r²SCAN predicts that YNiGa5 [P4/mmm] has a plasma energy of 5.9 eV, a root mean square Fermi speed of 0.81 ×10⁶ m/s, a states of both spins at Fermi level of 0.35 per eV per atom, an electron phonon coupling lambda of 0.48, a transport electron phonon coupling of 0.49 and a phonon energy below which half of the transport coupling lies of 13 meV.

r²SCAN predicts that Ta8Rh [I4/mmm] has a plasma energy of 5.1 eV, a root mean square Fermi speed of 0.48 ×10⁶ m/s, a coupling weighted logarithmic mean phonon energy of 14 meV, a coupling weighted root mean square phonon energy of 16 meV, a lambda times mean square phonon energy of 130 meV² and a phonon energy below which half of lambda lies of 15 meV.

PBEsol + spin-orbit coupling predicts that Sr2IrPt3Al4 [P-4m2] has a plasma energy of 3.7 eV, a root mean square Fermi speed of 0.46 ×10⁶ m/s, a states of both spins at Fermi level of 0.48 per eV per atom, an electron phonon coupling lambda of 0.34, a transport electron phonon coupling of 0.35 and a phonon energy below which half of the transport coupling lies of 12 meV.

r²SCAN gives La5Ru3Ga2 [I213] a plasma energy of 2.1 eV, a root mean square Fermi speed of 0.24 ×10⁶ m/s, a coupling weighted logarithmic mean phonon energy of 9.4 meV, a coupling weighted root mean square phonon energy of 11 meV, a lambda times mean square phonon energy of 92 meV² and a phonon energy below which half of lambda lies of 9.4 meV.

PBEsol + spin-orbit coupling gives Sc3Sb2Te [P63/mmc] a plasma energy of 2.8 eV, a root mean square Fermi speed of 0.46 ×10⁶ m/s, a states of both spins at Fermi level of 0.35 per eV per atom, an electron phonon coupling lambda of 0.15, a transport electron phonon coupling of 0.19 and a phonon energy below which half of the transport coupling lies of 23 meV.

r²SCAN gives BaRuP [P4/nmm] a plasma energy of 2.4 eV, a root mean square Fermi speed of 0.31 ×10⁶ m/s, a states of both spins at Fermi level of 0.62 per eV per atom, an electron phonon coupling lambda of 0.24, a transport electron phonon coupling of 0.26 and a phonon energy below which half of the transport coupling lies of 11 meV.

PBEsol + spin-orbit coupling gives Th [Fm-3m] a plasma energy of 6.7 eV, a root mean square Fermi speed of 0.64 ×10⁶ m/s, a states of both spins at Fermi level of 1.23 per eV per atom, an electron phonon coupling lambda of 0.48, a transport electron phonon coupling of 0.43 and a phonon energy below which half of the transport coupling lies of 9.4 meV.

r²SCAN gives TiNbCu4 [Immm] a plasma energy of 4.5 eV, a root mean square Fermi speed of 0.50 ×10⁶ m/s, a states of both spins at Fermi level of 0.41 per eV per atom, an electron phonon coupling lambda of 0.34, a transport electron phonon coupling of 0.41 and a phonon energy below which half of the transport coupling lies of 20 meV.